DFT (r2SCAN) run on Pb5SnSe6 [P2/m], biaxial ε∥ = +0.8%, (010) plane finished: calculated direct gap Eg,dir = 0.339 eV
DFT (PBE) run on SrSiSb [R3], under 1.5 GPa finished: DOS within ~0.4 eV of EF = 0.426 states/eV per atom
DFT-LDA run on TiP [P-6m2] finished: DOS within ~0.4 eV of EF = 0.988 states/eV per atom, DOS spin polarization near EF = 0.28 %, maximum spin magnetic moment on a single atom = 0.408 μ_B, total-energy difference E − E_P63/mmc = 88.28 meV atom⁻¹
LAK run on BeNi [Pm-3m] finished: DOS within ~0.2 eV of EF = 0.447 states/eV per atom, average Fermi velocity = 4.451 10⁵ m/s
GFN1-xTB (tight binding) run on PbRu3O8 [Cmmm], -1.5% equibiaxial strain in (001), other strain components zero finished: strain-induced change in total energy = 2.789 meV atom⁻¹, ⟨σ∥⟩ (tension positive) = -3.438 GPa
DFT (PBEsol) run on B1 YTe finished: elastic tensor component C44 = 8.20 GPa
PBE+D3(BJ) run on Sn2SSe3 [P3m1] finished: volume per atom = 24.8 Å3/atom
PET-OMat-S (machine-learned potential) run on YMnSi [P4/nmm] (remark: without LO-TO splitting) finished: highest optical phonon frequency at Γ = 345 cm^-1
DFT (PBEsol) run on BiRuO3 [P4mm] finished: cell parameter a = 4.042 Å, c = 3.844 Å, density ρ = 9.467 g/cm3, mean nearest-neighbour (NN) spacing = 2.057 Å
MACE-MPA-0 (machine-learned potential) run on YFeO3 [R-3c] finished: elastic tensor component C11 = -141.2 GPa, elastic tensor component C12 = 607.5 GPa, elastic tensor component C13 = 88.18 GPa, elastic tensor component C33 = 244.0 GPa, elastic tensor component C44 = 54.18 GPa
DFT (r2SCAN) run on PdCd [P-6m2] finished: DOS within ~0.2 eV of EF = 0.372 states/eV per atom, average Fermi velocity = 8.572 10⁵ m/s, shear modulus (VRH average) = 32.11 GPa, VRH Young's modulus = 88.14 GPa, elastic tensor component C11 = 128.9 GPa, elastic tensor component C12 = 90.21 GPa
DFT (PBEsol) run on ordered Zr0.75Hf0.25O2 [R-3m] finished: volume per atom = 10.8 Å3/atom